Calculated properties

rev-vdW-DF2 gives a bilayer of WSSe (S-W-Se from the bottom) in AbA BaB stacking (site order: bottom to top, uppercase = anion) (remark: not checked against measurements; sensitive to the choice of valence shells) a vdW gap d_vdW (atomic plane to atomic plane) of 3.115 Å.
harmonic transition-state theory on r²SCAN+rVV10//rev-vdW-DF2 gives the reaction cyclo[CH(SiI3)CHCHCHCH]* → (Cp)* + SiI3* on Ru/Si-terminated CsCl-type RuSi(110) (remark: the same calculation in rev-vdW-DF2 missed its lab check on barriers) a base-10 logarithm of the forward reaction rate constant in s⁻¹ at 200 °C of 4.5, a base-10 logarithm of the forward reaction rate constant in s⁻¹ at 300 °C of 6.1, a base-10 logarithm of the forward reaction rate constant in s⁻¹ at 400 °C of 7.3, a log10(k_rev/s⁻¹) at 300 °C, per site at unit coverages of -8.0 and a log10 γ at 300 °C, γ = reaction probability per gas-surface collision of -0.1.